Computed values

Formula & Case & Theory & Remark & Result \\
\hline
tetragonal PbTiO$_{3}$ with Y replacing Ti at a head-to-tail 90° (101) domain wall & DW area 89 Å² per defect, defect charge state -1, frac. coords. (0.5, 0.5, 0.5) in the nonpolar parent cell & r2SCAN on r2SCAN+rVV10 geometries & not checked against measurements; a lower bound & DW migration barrier, defect-free, same wall area 0.047 eV \\
Co(CO)$_{3}$(NO) adsorbed on (100)-oriented, Co/Si-terminated CoSi after prior adsorption of 2.6 N(CH$_{3}$)$_{2}$ per nm² & periodic surface cell of 1.17 square nanometres & rev-vdW-DF2 & a pose with a barely broken bond is lower; an adsorbed state may be short-lived; it may split as it lands & shortest interfacial Co–Si bond, adsorbate Co to surface Si 2.33 angstrom; shortest Co_ads–Co_surf distance 2.68 angstrom; shortest interfacial C–Co bond, adsorbate C to surface Co 1.80 angstrom; shortest interfacial N–Co bond, adsorbate N to surface Co 1.87 angstrom; shortest interfacial O–Si bond, adsorbate O to surface Si 1.78 angstrom; d$_{max}$(Co-C) within the adsorbate 2.16 angstrom \\
Ge-doped AlAs (F-43m, 6.8×10²⁰ cm⁻³, 3.12% of Al sites substituted) & regularly spaced neutral dopants, constrained to the pristine r2SCAN cell, no SO coupling & TASK on r2SCAN geometries & not checked against measurements; one dopant per cell can't show mixed charge states & number of delocalized host-band carriers per dopant atom 0.00 \\
decomposition of CH$_{3}$OH* to CH$_{3}$O* + H* over Ru(0001) in the presence of coadsorbed cyclopentadienyl (Cp) at 1.9 nm⁻² & periodic surface cell of 1.59 square nanometres & harmonic transition-state theory on r2SCAN+rVV10//rev-vdW-DF2 & the same calculation in rev-vdW-DF2 missed its lab check on clean surfaces' barriers & log10(k$_{f}$/s⁻¹) at 200 °C 9.0; log10(k$_{f}$/s⁻¹) at 300 °C 9.6; log10(k$_{f}$/s⁻¹) at 400 °C 10.0; lg(k$_{rev}$/s⁻¹) at 300 °C, site-normalised, unit coverages 2.5 \\
the aqueous oxidation of the Ge-Ge bond of GeH2(OH)-GeH3 (a cluster model of germanium) by H2O2 with HF & 3 further explicit waters, etchant at 1 mol/L, its parts already together, multistep oxidation & ωB97M-V/SMD//B3LYP-D4 & this method missed its lab check; no saddle was found, so a constrained structure stands in for it & TS1 electronic energy relative to infinitely separated reactants (Ge-O bond forming, H transferring) 18.4 kJ/mol \\
gaseous AlH(OMe)2 & name: hydridodimethoxoaluminium & G0W0@ωB97X-D3(BJ)//ωB97X-D3(BJ) & not checked against measurements & ionization energy of occupied level 2, counted from the highest, degenerate levels grouped 11.2 eV; ionization energy of occupied level 3, counted from the highest, degenerate levels grouped 12.7 eV; ionization energy of occupied level 4, counted from the highest, degenerate levels grouped 15.2 eV; ionization energy of occupied level 5, counted from the highest, degenerate levels grouped 15.5 eV; ionization energy of occupied level 6, counted from the highest, degenerate levels grouped 15.6 eV; ionization energy of occupied level 7, counted from the highest, degenerate levels grouped 15.9 eV \\
gas-phase abstraction Cu(P(CH3)3)Cp + O → Cu(P(CH2)(CH3)2)Cp + OH & - & r2SCAN-D4//ωB97X-D3(BJ) & the same calculation in ωB97M-V missed its lab check on activation energies; the saddle lies below the separated products & 298 K activation enthalpy for the triplet channel measured from the separated-reactant asymptote -151.8 kJ/mol \\
bare Ir(111) & ordered monolayer of the amine C4H11N (R-NH2 → RNH2*, R = butyl), 4.49 molecules per nm², 2 per cell & r2SCAN+rVV10 on rev-vdW-DF2 geometries & not checked against measurements; a thicker slab probably binds a little more strongly & reaction energy per molecule relative to the uncoated surface and gas-phase molecules (negative = favorable) -1.48 eV \\